Calculated properties

Compound & Space group & System & Functional & Remark & Result \\
\hline
TaSn3S7Se & P3m1 & - & optB88-vdW & - & average DOS within approximately ±0.4 eV of the Fermi level 0.202 states/eV per atom \\
ordered Ta0.75Nb1.25C & #156 & substitutional Sc impurity at the Ta site (Sc_Ta) (site 1 of 3), sublattice concentration 1/12 & r2SCAN+rVV10+SOC & - & average DOS within approximately ±0.4 eV of the Fermi level 0.374 states/eV per atom \\
Ti3Nb3Rh4Cu4Al2 & #42 & - & SCAN & - & average DOS within approximately ±0.4 eV of the Fermi level 0.728 states/eV per atom \\
TaMn5Al4 & P4/mmm & Re substituting for Mn (site 2 of 3), 1 in 20 & r2SCAN & doubtful: the cells may be in different spin or electronic states, so their differences needn't come from the stated change & average DOS within approximately ±0.4 eV of the Fermi level 0.602 states/eV per atom; spin polarization near EF -24.76 %; total spin moment per cell 51 Bohr magnetons \\
BaMg2AgIn & #107 & neutral vacancy on the In sublattice (V_In), 45 atoms/cell & r2SCAN & - & average DOS within approximately ±0.4 eV of the Fermi level 0.644 states/eV per atom \\
fluorite-type PtSn2 & - & - & LDA & - & average DOS within approximately ±0.4 eV of the Fermi level 0.378 states/eV per atom \\
LaCuGa & #157 & - & HSE06 & - & average DOS within approximately ±0.4 eV of the Fermi level 0.487 states/eV per atom \\
SnP2 & #205 & - & HSE06 & - & average DOS within approximately ±0.4 eV of the Fermi level 0.143 states/eV per atom \\